compound  symmetry  case  theory  remark  result
diamond-cubic Ge  -  substitutional phosphorus next to interstitial oxygen, at the measured lattice, charge +1, Cs symmetry, local vibrational mode: the highest of 4, shared by the defect's O and P  PBEsol  -  harmonic wavenumber (64-site cell, one k-point) 935 cm-1
interstitial O near the orthorhombic Hf0.5Zr0.5O2(100)/amorphous SiO2 interface  -  on the a-SiO2 side, 4.4 Å from interface 1, bonds to Si: 2 at charge 0, 2 at charge -2  HISS  one site in one model; the defect moves or rebonds away from this site; not converged with the cell's size; its depth differs with its charge; the same calculation in HSE06 missed its lab check  effective correlation energy U (charge -1) 1.84 eV
initially bare 4H-SiC(11-20) after adsorption of 11.2 HCl per nm²  -  1.07 nm² slab cell  RPBE//r2SCAN+rVV10  a rebuilt layer, which a real surface needn't reach; r2SCAN+rVV10 missed its lab check on level shifts  shift of the vacuum level from the unmodified surface (against the potential deep in the slab) 0.85 eV
MoP  P-6m2  Pt migration by the vacancy mechanism, on Mo's site, paired with a vacancy of Mo  RPBE on r2SCAN geometries  not checked against measurements; a structure wasn't relaxed in its final electronic state  solute-vacancy binding energy (positive if they attract) 0.26 eV
zinc-blende AlAs  F-43m  chromium-on-aluminum substitution, q = -1, S = 4/2, without phonon–carrier scattering, n_def = 1×10²⁰ cm⁻³  PBEsol (partly with r2SCAN force constants) + T-matrix and Boltzmann transport  the same calculation in r2SCAN missed its lab check on dopants that give free carriers; leaves out scattering by the defect's spin or reorientation; from a small supercell, whose images affect the defect strongly; sensitive to a small gap between the defect's levels  lattice thermal conductivity at 300 K (with only the defect's mass change) 61.2 W/(m K)
amorphous In-Ga-O with In:Ga = 1:5  -  Ga atom (bonded to 4 O at 1.86 to 1.87 Å), quenched, defect-free, sample ID 8  LAK on r2SCAN geometries  such values missed their lab check; a learned potential made the glass  quadrupole coupling C_Q of ⁷¹Ga -15.3 MHz
bare θ-TaN(0001), ending in Ta  -  ordered monolayer of the amine C12H27N (R-NH2 → RNH2*, R = dodecyl), 4.48 molecules per nm², 1 per cell  r2SCAN+rVV10 on rev-vdW-DF2 geometries  this kind of calculation missed its lab check; such changes were mostly too negative  change in work function on coating -3.05 eV
wurtzite GaN  P6_3mc  lithium-on-gallium substitution next to a sulfur-on-nitrogen substitution, net magnetization 1 μB (q = 0), 0 μB (q = -1)  HSE06  -  mass-weighted displacement ΔQ between the charge states (0/-1) 1.79 amu^½ Å; largest displacement of an atom between the charge states (0/-1) 0.15 Å
HfSiO4  I41/amd  Ni on Hf's site, charge -1, spin 3/2, about Cs symmetry, nucleus: O with 1 Si at 1.62 Å, 1 Ni at 1.99 Å and 1 Hf at 2.20 Å, 1.99 Å from the atom with the most spin  r2SCAN on HSE06 geometries  in a test radical the isotropic part was over 25% off the all-electron value  isotropic ¹⁷O hyperfine coupling a -26.5 MHz; axial ¹⁷O hyperfine coupling b (A∥ = a + 2b) -5.08 MHz
theta-Al2O3  C2/m  magnesium-on-aluminum substitution next to a nitrogen-on-oxygen substitution, minimum-energy configuration at every charge state  HSE06  the pair may not be bound; the supercell may bias an open shell's anisotropy; not checked against measurements  slope of the formation energy with tensile biaxial strain in the (001) plane (charge -1, Fermi level at the valence band top) -197 meV/%; slope of the formation energy with tensile strain under uniaxial stress along [100] (charge -1, Fermi level at the valence band top) -45 meV/%
Si–Si bond scission in SiH2(OH)-SiH3 (Si cluster model) by aqueous F⁻ in the presence of NH4⁺  -  3 more waters included explicitly, 1 mol dm⁻³ etchant with its components already associated, proceeds associatively  ωB97M-V/SMD//B3LYP-D4  this method missed its lab check  Gibbs energy of the reactant complex relative to the separated reactants (25 °C) 19.5 kJ/mol; Gibbs energy of the first transition state relative to the separated reactants (Si-F forms, 25 °C) 41.4 kJ/mol; Gibbs energy of the first intermediate relative to the separated reactants (adduct, 25 °C) 29.5 kJ/mol; Gibbs energy of the second transition state relative to the separated reactants (Si-Si breaks, 25 °C) 55.8 kJ/mol; Gibbs energy of the second intermediate relative to the separated reactants (with the bond broken and a new group on the center, 25 °C) 41.5 kJ/mol; Gibbs energy of the product complex relative to the separated reactants (25 °C) -83.9 kJ/mol
orthorhombic Hf0.5Zr0.5O2 between TiN(111) electrodes with 5.6 more O per nm²  -  N atom (bonded to 5 Ti at 1.96 to 2.11 Å; 2.2 Å from the defect's centre; 1.1 Å into the electrode from the electrode's outer plane that the polarization points towards) at a Ti vacancy (2.3 Å into the electrode from the electrode's outer plane that the polarization points towards) in a stack  PBEsol ΔSCF on r2SCAN geometries  atoms' shifts narrowly missed their lab check; one small model of the interface; the oxide has a head-to-head domain wall  core-level N 1s binding-energy shift (relative to the same atom without the defect) -0.61 eV; initial-state part of the N 1s shift (relative to the same atom without the defect) -0.56 eV; final-state (screening) part of the N 1s shift (relative to the same atom without the defect) -0.05 eV
gas-phase reaction e + NbF4Cl → NbF4 + Cl⁺ + 2e  -  -  CCSD(T)//ωB97X-D3(BJ)  not checked against measurements  thermochemical threshold energy at 0 K 16.51 eV
Cl on the Cu site at the (112)[1-10] symmetric tilt grain boundary of θ-CuAl2  -  solute coverage 1.21 atoms/nm²  r2SCAN  not checked against measurements; may include another fault beside the boundary; a lower structure may exist  segregation energy from the same sort of site in bulk CuAl2 (negative if bound) (most stable site) -1.48 eV
H2* dissociation to 2 H* on Ru(0001) + 1.9 hfac/nm²  -  1.59 nm² cell, hfac: hexafluoroacetylacetonate  RPBE//rev-vdW-DF2  -  activation barrier from the adsorbed reactant 0.09 eV; reverse activation barrier from the separately adsorbed products 1.01 eV; energy of the transition state relative to the gas-phase reactant -0.15 eV
In-Ga-Zn oxide (amorphous, 3:1:1 metal atomic ratio)  -  13 non-hydroxyl O atoms (those within 4 Å of the defect) at interstitial H (charge +1; as a hydroxyl; nearest metals Ga at 2.4 Å, In at 2.6 Å, Ga at 2.6 Å, In at 2.9 Å and In at 2.9 Å)  r2SCAN  not checked against measurements; a learned potential made the glass; without the cell's charged background, about 0.2 eV higher per unit of positive charge  mean initial-state O 1s binding-energy shift (relative to the same atoms without the defect) 0.12 eV
Si on C's site near the interface of nitrided SiO2 on the polar faces of 4H-SiC  -  3.1 Å into the 4H-SiC from interface 2, the C face, (000-1), of 4H-SiC against nitrided SiO2, at a site bonded to 4 Si  r2SCAN  one site in one model; not converged with the cell's size; the same calculation in HSE06 missed its lab check  transition level above valence band of 4H-SiC (+1/0) 0.26 eV
periclase (MgO)  -  vanadium-on-magnesium substitution, minimum-energy configuration at every charge state  DD-r2SCAN  the supercell may bias an open shell's anisotropy; not checked against measurements  lowest principal value of the elastic dipole (positive if it expands the crystal) (charge +2, Fermi level at the valence band top) 1.2 eV; middle principal value of the elastic dipole (positive if it expands the crystal) (charge +2, Fermi level at the valence band top) 2.2 eV; highest principal value of the elastic dipole (positive if it expands the crystal) (charge +2, Fermi level at the valence band top) 2.2 eV
hydroxylated β-Ga2O3(010), with 5.8 terminal OH and 5.8 bridging OH per nm²  -  F atom (bonded to Mo; F-Mo 1.83 Å; one of 2 alike) of intact adsorbed MoF6, coverage 0.73 per nm²  r2SCAN ΔSCF on r2SCAN+rVV10 geometries  not checked against measurements; at best metastable, as a reacted form is lower; a bond of the surface opens  initial-state part of the F 1s shift (relative to F bonded to Mo in gaseous MoF6) -0.72 eV
bilayer MoSSe with the S–S interface (Se–Mo–S/S–Mo–Se) and AbA BcB stacking  -  biaxially strained by +2%, stacking written from the bottom layer up, anion sites capitalized  r2SCAN+rVV10  not checked against measurements  valence band maximum relative to the vacuum above (at Γ) -4.828 eV; share of the valence band maximum on layer 1 from the bottom 47 %; share of the valence band maximum on layer 2 from the bottom 53 %; conduction band minimum relative to the vacuum above (at K) -4.221 eV; share of the conduction band minimum on layer 1 from the bottom 100 %; share of the conduction band minimum on layer 2 from the bottom 0.00 %
the aqueous cleavage of the Ge-O bond of Ge(OGeH3)(OH)2-OGeH3 (a cluster model of GeO2) by H2O2 (keeping its O-O bond)  -  3 further explicit waters, etchant at 1 mol/L, associative path  ωB97M-V/SMD//B3LYP-D4  this method missed its lab check  gas-phase electronic part of the Gibbs energy barrier at 25 °C -77.6 kJ/mol; continuum solvation part of the Gibbs energy barrier at 25 °C 75.0 kJ/mol; zero-point part of the Gibbs energy barrier at 25 °C 1.1 kJ/mol; thermal enthalpy part of the Gibbs energy barrier at 25 °C -4.2 kJ/mol
the reaction N2H4* → 2 NH2* on Ir(111) precovered with 7.8 Cl per nm²  -  1.03 nm² cell  harmonic transition-state theory on r2SCAN+rVV10//rev-vdW-DF2  the same calculation in rev-vdW-DF2 missed its lab check on clean surfaces' barriers; the search may have missed a lower arrangement of the layer; any barrier to entering the layer is left out; the saddle is mainly another motion than the bond's breaking  log10 of the reaction probability per collision from the gas (300 °C, if the layer doesn't block it) 0.0
monoclinic HfO2  -  osmium-on-hafnium substitution, charge -1, spin 1/2, about C1 symmetry, nucleus: O with 3 Hf at 2.12 to 2.26 Å and 1 Os at 2.18 Å, 2.18 Å from the atom with the most spin  r2SCAN on HSE06 geometries  in a test radical the isotropic part was over 25% off the all-electron value  isotropic ¹⁷O hyperfine coupling a -12.1 MHz; axial ¹⁷O hyperfine coupling b (A∥ = a + 2b) -3.97 MHz
gas-phase reaction LaCp2(vinyl) → LaCp2 + vinyl  -  -  a collision-limit estimate on ωB97M(2)//PBE0-D3(BJ)  not checked against measurements  log10 of an upper bound on the high-pressure rate constant in s⁻¹ (200 °C) -17.0; log10 of an upper bound on the high-pressure rate constant in s⁻¹ (300 °C) -10.6; log10 of an upper bound on the high-pressure rate constant in s⁻¹ (400 °C) -6.2